Within MACE-MPA-0 (machine-learned potential), Z-phase TaCrN (space group P4/nmm) is found to have a mean atomic volume of 11 Å^3/atom.
Within r2SCAN meta-GGA, La-site Ba in La1 Mg9 Y2 (space group R3̄m, no. 166) (1 in 4) is found to have a unit cell dimension a of 6.098 angstrom, a unit-cell parameter c of 29.61 angstrom, an average of the 20 shortest interatomic distances from the doping site of 3.903 angstrom and a ΔV_atom/V_atom of 1.252 %.